Simulation summary

Ca3SnSe4 in P4/mmm, (110) surface, 11.8 Å film; DFT-PBEsol; calculated minimum direct band gap 1.354 eV
Be$_{2}$MgS$_{3}$ in Cc, (010) facet, 16.4 Å film; HLE17; calculated minimum direct band gap 4.508 eV
TiSn2S6 in P-31m, sheet, 1 layer; HSE06+D3; calculated minimum direct band gap 1.608 eV
RaSr2F6 in I4/mmm; HSE12; calculated minimum direct band gap 8.826 eV